orthorhombic VNb3Se8 (space group Imm2); rVV10; average distance between V and its 6 nearest neighbours: 2.569 Å
tetragonal AuTa8 (space group I4/mmm), (001) facet, 3.4 Å film; r2SCAN meta-GGA; surface energy per unit area: 2.8 J/m^2
WMo (space group Fd-3m), (111) surface, 7.3 Å film; r2SCAN meta-GGA; surface energy per unit area: 3.8 J/m^2
TiNb10 (space group C2/m); GGA-PBEsol; near-Fermi-level density of states (DOS, window half-width ≈ 0.4 eV): 1.442 states/eV per atom
monoclinic InSeO3F (space group P21/m), (010) facet, 10.2 Å film; GGA-PBEsol; electron affinity (EA): 4.3 eV
monoclinic ReLa2LiO6 (space group P21/c); GGA-PBEsol; near-Fermi-level density of states (DOS, window half-width ≈ 0.4 eV): 0.376 states/eV per atom; spin polarization near the Fermi level: 76.39 %
tetragonal Al3Mn (space group P42/mnm), (100) facet, 12.4 Å film; r2SCAN+rVV10; net spin moment: 0.5 Bohr magnetons per atom
orthorhombic SnZrS4 (space group Pmn21), molybdenum atom occupying a tin lattice site, 1 in 4; r2SCAN+rVV10 (remark: doubtful); cell spin magnetic moment: 0.224 Bohr magnetons; highest spin magnetic moment among all atomic sites: 0.221 Bohr magnetons